{"compound": "TiV4W", "space_group": "F-43m", "method": "r²SCAN", "single-crystal elastic constant C11 [GPa]": 265, "single-crystal elastic constant C12 [GPa]": 171, "single-crystal elastic constant C44 [GPa]": 27.7}